Computed values

PBE with spin-orbit coupling predicts that monoclinic MoNbTe4 [Cm] has a Fermi-surface-averaged spin splitting (GGA-PBE) of 106 meV.